Simulation summary

When a vacuum-separated HfO2 (112) slab containing 8 cation planes and constructed from the tetragonal structure (space group P42/nmc) (indexed on a 3.6 × 3.6 × 5.2 Å cell, with 1 NH3 taken up on each face per 36 Å² cell) is calculated with one-shot HSE06 on r2SCAN+rVV10 orbitals and geometries (remark: not checked against measurements; it may have no barrier to the lower form; sensitive to the arrangement of H; only metastable; the k-mesh can miss a band edge), the ionisation energy (face with the higher vacuum level) is 6.73 eV, the ionisation energy (face with the lower vacuum level) is 6.65 eV, the electron affinity (face with the higher vacuum level) is 1.75 eV and the electron affinity (face with the lower vacuum level) is 1.67 eV.